Within PBEsol, the (001) facet of orthorhombic CoNiSi (Pnma, orthorhombic) (film thickness 10.5 Å) is found to have a work function of 4.74 eV.

Within SOGGA, the (110) facet of tetragonal Sc2AgGa (P4/mmm, tetragonal) (film thickness 11.7 Å) is found to have a work function of 3.74 eV.

Within HSEsol, the (10-10) facet of Hf2AlC MAX phase (film thickness 11.2 Å) is found to have a work function of 3.83 eV.

Within PBEsol, the (10-10) facet of rhombohedral SrAu6Si (R-3m, rhombohedral) (film thickness 9.7 Å) is found to have a work function of 4.32 eV.

Within optPBE-vdW, the (100) facet of monoclinic AlAsO4 (P21, monoclinic) (film thickness 13.3 Å) (remark: doubtful: a missing or small moment may come from starting with too little spin, or none) is found to have a work function of 7.53 eV.

Within PBEsol, the (10-10) surface of Sc3Pt2Ag3 (P-62m) (18.8 Å film) is found to have a work function of 3.74 eV.

A (101) film of ScAgAs2 (about 11 Å thick (on the ordered crystal's own axes), with Pd for the outermost Ag) was studied in TASK, where its work function equals 3.30 eV.

The (10-10) surface of HfTaN2 (P-3m1) (7.7 Å film) was studied in r2SCAN+SOC, where its work function equals 4.17 eV.

The (001) facet of tetragonal Co3PtNi2 (I41/amd, tetragonal) (film thickness 5.3 Å) was studied in r2SCAN, where its work function equals 4.52 eV.

The (100) facet of monoclinic WTiSiGe3 (C2, monoclinic) (film thickness 8.4 Å) was studied in HSE06, where its work function equals 4.58 eV.

The (100) facet of orthorhombic Sc2SbSe (Pnma, orthorhombic) (film thickness 10.2 Å) was studied in PBEsol, where its work function equals 4.16 eV.

A (11-20)-oriented film of LaNiSi2 (roughly 8 angstroms thick, using the ordered phase's crystallographic axes, outermost lanthanum atoms replaced by yttrium) was studied in PBEsol, where its work function equals 4.18 eV.